LiRhIn4 (space group I4/mcm, #140) by r2SCAN+rVV10 → contribution of {001} to the surface area of the equilibrium crystal shape (ECS) 13.3 %
MgAl2Te4 (space group I-4, #82) by r2SCAN → shear modulus G 17 GPa, Young's modulus E 42 GPa
strontium lanthanum gallate (space group P212121, #19) by an estimate of Ce³⁺'s light (r2SCAN+U ΔSCF and a learned potential's force constants, scaled to measurement) → estimated Ce³⁺ 5d→4f emission energy 3.02 eV
Sm3Hg5Cd (space group P63/mcm), (10-10) surface by r2SCAN (remark: on the SmHgCd side of (10−10), nearest to Hg and Sm) → H2 dissociation barrier starting from the gas-phase molecule at the r2SCAN level 0.019 eV
Al5Ge (space group Cmmm, #65), (110) face by PBEsol → E_surf 0.94 J/m^2
AgSn2Se3 (space group C2/m, #12), (010) face by r2SCAN+rVV10 → work function 4.53 eV
CaCu6In6 (space group Immm, #71) by r2SCAN → volume 17.5 Å³ per atom
Hg2GeTe4 (space group I-4, #82) by r2SCAN+rVV10 → volume 32.7 Å³ per atom
ThIrGa (space group P-62m, #189) by r2SCAN → shear modulus G 49 GPa, Young's modulus E 131 GPa
SrGa2(SeO3)4 (space group P-1), start: r²SCAN by GW (G₀W₀@r2SCAN) → calculated bandgap 6.94 eV
Mo3Zn2N (space group P4132, #213) by r2SCAN+rVV10 → calculated density 9.33 g/cc, energy above the convex hull of competing phases 36 meV atom⁻¹, energy of cohesion 4.59 eV atom⁻¹, density of states at the Fermi energy 0.53 per eV per atom
Mo3S4 (space group R-3), (11-20) surface by r2SCAN → work function 5.48 eV